PBEsol gives Mo1 Pt2 (Immm, orthorhombic) (remark: without LO-TO splitting) an ω_max(Γ) of 185 cm-1.
r²SCAN gives Al3 B1 Sb4 (R3m, rhombohedral) a density of 4.496 g/cm^3, a mean nearest-neighbor separation of 2.527 angstrom, an a of 4.212 angstrom, a unit-cell edge length c of 41.74 angstrom and a mean first-shell distance at the Sb site of 2.585 angstrom.